OsPBi (space group Pmn21, orthorhombic) was studied in DFT-PBE, where its computed energy band gap equals 0.00 eV. sodium iodide (space group Fm-3m, cubic) was studied in PBEsol+SOC, where its computed direct gap Eg,dir equals 3.265 eV. Experiment gives it a band gap of 5.9 eV.